Calculated properties

free-standing (101)-oriented anatase TiO2 film (I41/amd, 4 cation layers thick), 2×1 slab model with a 39 Å² cross section, 5 H2O added to each of its two faces by r2SCAN+rVV10 (remark: not checked against measurements; these methods wrongly put other TiO2 phases below rutile) → energy with respect to bulk rutile (P42/mnm) and gas-phase H2O at 0 K -311.2 meV per cation, E_bulk(parent crystal) − E_bulk(rutile, P42/mnm) -4.3 meV per cation